Calculated properties

At the DFT (r2SCAN) level, neutral antisite tin on the rhodium sublattice (Sn_Rh) in La3Rh2PtSn3 (#157) (27-atom simulation cell, with respect to the elemental phases) shows a defect formation energy of 0.91 eV.

At the DFT (PBEsol) level, Au8In (#12) shows a minimum atomic pair distance r_min of 2.868 Å.

According to hybrid DFT (HSE06), a neutral zinc vacancy (V_Zn) (site 5 of 5) in Sr2PtZn7 (#115) (30-atom simulation cell, with respect to the elemental phases) (remark: doubtful: it includes the strain energy of another functional's geometry) has a defect formation energy of 0.26 eV.

According to rSCAN, a phosphorus substitutional on tellurium (P_Te) (next to 3 Cd and 1 Hg) in ordered Mg0.2Cd0.2Hg0.6Te (#8) (substitution level 1/15) (remark: doubtful: it includes the strain energy of another functional's geometry) has a substitution energy of 1.44 eV.